DFT results

According to r²SCAN, an In atom (with a share of the trapped electrons; neighbours O at 2.06, 2.42 and 2.43 Å; nearest metal Zn at 3.14 Å; 2.84 Å from the defect) at interstitial H (charge -1; as a hydroxyl; nearest metals In at 2.6 Å, In at 2.7 Å, Ga at 2.8 Å, In at 2.8 Å and In at 3.0 Å) in amorphous InGaZnO4 quenched at 270 K/ps (remark: a learned potential made the glass; metals trap two of the electrons, and in HSE06 such forms are almost never as stable as charge +1; includes a lasting rearrangement of the glass) has a gain of s electrons in the atom's sphere (relative to the same atom without the defect) of 0.29.